Computed values

| Compound | Symmetry | Case | measured | Method | Remark | Result |
|---|---|---|---|---|---|---|
| InAl2NAs2 | Cm | - | - | MACE-MPA-0 (machine-learned potential) | doubtful: it relaxed to a cell whose proportions differ from the given one's by over 8% | lowest optical phonon at the zone centre (negative if imaginary) 77.19 cm⁻¹ |
| Rb$_2$HfFBr$_5$ | #107 | - | - | DFT-PBEsol | - | lowest optical phonon at the zone centre (negative if imaginary) -26.23 cm⁻¹; mean electronic relative permittivity 3.171; long-wavelength refractive index (mean over directions) 1.781; birefringence (extraordinary less ordinary index) -0.088 |
| As$_2$Te$_5$ | #43 | - | - | DFT-HSE06 | doubtful: it relaxed to a cell whose proportions differ from the given one's by over 8% | calculated smallest direct gap 1.837 eV |
| MgZn$_3$Te$_3$Se | #38 | - | - | DFT-r2SCAN | doubtful | mean electronic relative permittivity 6.880; long-wavelength refractive index (mean over directions) 2.623 |
| Ti$_3$STe$_5$ | #156 | on the lattice of Zr3STe5 | - | r2SCAN+rVV10 | - | density of states within about 0.2 eV of the Fermi level 0.466 states/eV per atom |
| CdIn$_2$GeN$_4$ | #121 | - | - | r2SCAN+rVV10+SOC | - | calculated band gap 0.4 eV |
| Sr2CdO3 | Imm2 | +1.6% biaxial strain in the (001) plane | - | DFT-HSE06 | - | volume 16 Å³/atom |
| NbW$_5$Ta$_2$ | #139 | - | - | WC | - | density of states within about 0.2 eV of the Fermi level 0.472 states/eV per atom |
| Cu$_6$Ge$_2$S | #189 | - | - | WC | doubtful: it relaxed to a cell whose proportions differ from the given one's by over 8% | density of states within about 0.2 eV of the Fermi level 0.252 states/eV per atom |
| Ti$_2$AlRh | #123 | - | - | DFT-PBEsol | - | lowest optical phonon at the zone centre (negative if imaginary) 136.4 cm⁻¹ |
| BaMg2Sb2 | I4/mmm | - | BaMg2Sb2 (Al2CaSi2 type, P-3m1): density = 4.47 g/cm³ (X-ray density) | DFT-r2SCAN | - | density 4.603 g/cm³; mean distance to the nearest neighbour 3.056 Å; lattice constant a 4.576 Å; lattice constant c 14.80 Å; mean distance from the Sb site to its 4 nearest neighbours 2.874 Å |
| Pt$_7$Sb | #225 | - | - | DFT-PBEsol | without LO-TO splitting | highest zone-center phonon frequency 187 cm-1 |
| GeAs$_2$STe$_3$ | #160 | - | - | DFT (LDA) | doubtful: it includes the strain energy of another functional's geometry | formation energy -0.1 eV/atom |
| MgScCu$_4$ | #216 | -2% uniaxial strain along [111] | - | DFT-HSE06 | - | calculated band gap 0.0 eV |
| FeIn$_2$ | #69 | on the lattice of FeSn2 | - | DFT-PBEsol | - | density of states within about 0.4 eV of the Fermi level 0.720 states/eV per atom; highest zone-centre vibration of the computed cell 237.5 cm⁻¹; largest spin moment on one atom 1.901 μB |
| La2Rh3Ge | R-3m | - | - | PET-OMat-S (machine-learned potential) | - | lowest optical phonon at the zone centre (negative if imaginary) 75.56 cm⁻¹ |